{"compound": "tetragonal Li₅PO", "space_group": "No. 123", "method": "DFT-LDA", "volume [Å3/atom]": 10.7}